DFT results

compound  symmetry  case  functional  remark  defect density threshold for 10% suppression of κph at T = 300 K [cm^-3]  defect density threshold for 50% suppression of κph at T = 300 K [cm^-3]
wurtzite AlN  P63mc  Mn on Al's site, charge -1, 5 unpaired electrons, no free-carrier scattering, averaged over directions  PBEsol (partly with r2SCAN force constants) + T-matrix and Boltzmann transport  the same calculation in r2SCAN missed its lab check on dopants that give free carriers; the defect's scattering is probably a little low; leaves out scattering by the defect's spin or reorientation  5.7e+18  9.7e+19
4H-SiC  P63mc  Ti on Si's site, 4H polytype, quasi-cubic (k) Si site, neutral, averaged over directions  HSE06 (partly with r2SCAN force constants) + T-matrix and Boltzmann transport  the same calculation in r2SCAN missed its lab check; from a small supercell, whose images affect the defect strongly  6.3e+18  1.3e+20
α-Al2O3  R-3c  Re on Al's site, charge +1, 3 unpaired electrons, no free-carrier scattering, averaged over directions  HSE06 (partly with r2SCAN force constants) + T-matrix and Boltzmann transport  the same calculation in r2SCAN missed its lab check on dopants that give free carriers; the defect's scattering is probably a little low; leaves out scattering by the defect's spin or reorientation; may not be converged in the phonon mesh  1.4e+19  2.6e+20
zinc-blende InP  F-43m  Li on In's site, charge -2, no free-carrier scattering  HSE06 (partly with r2SCAN force constants) + T-matrix and Boltzmann transport  the same calculation in r2SCAN missed its lab check on dopants that give free carriers; the defect's scattering is probably a little low; the change in the bonds probably reaches beyond the atoms calculated  2.9e+18  3.9e+19
IGZO  No. 160  tantalum substitutional on indium, ordered structure, charge state +2, phonon-carrier scattering neglected, directionally averaged  PBEsol (partly with r2SCAN force constants) + T-matrix and Boltzmann transport  the same calculation in r2SCAN missed its lab check on dopants that give free carriers; the defect's scattering is probably a little low; the real, disordered material conducts heat much less well  4e+19  9.1e+20
wurtzite gallium(III) nitride  -  titanium substitutional on gallium, charge state +1, free-carrier scattering neglected, directionally averaged  PBEsol (partly with r2SCAN force constants) + T-matrix and Boltzmann transport  the same calculation in r2SCAN missed its lab check on dopants that give free carriers; the defect's scattering is probably a little low; from a small supercell, whose images affect the defect strongly  2.7e+19  4.4e+20
zinc-blende aluminium phosphide  -  tin substitutional on phosphorus, defect charge -1, carrier-phonon scattering not included  PBEsol (partly with r2SCAN force constants) + T-matrix and Boltzmann transport  the same calculation in r2SCAN missed its lab check on dopants that give free carriers; the defect's scattering is probably a little low  2.1e+18  6.7e+19
bixbyite indium sesquioxide  No. 206  copper interstitial, defect charge +1, carrier-phonon scattering not included  PBEsol (partly with r2SCAN force constants) + T-matrix and Boltzmann transport  the same calculation in r2SCAN missed its lab check on dopants that give free carriers; the defect's scattering is probably a little low; rough, as an atom is too loosely held to be harmonic  4.1e+18  1.2e+20